Simulation summary

crystal & space group & method & in-plane electron effective mass [m₀] & me* (DOS) [m₀] & conduction band effective density of states Nc at 300 K [per cm³] & gap to the next-higher conduction band [eV] & mh* [m₀] & in-plane mh* [m₀] \\
\hline
Ca2MgBr6 & C2/m & r2SCAN+rVV10 & 0.38 & 0.41 & 6.7e+18 & 0.24 & 1.3 & 3.1 \\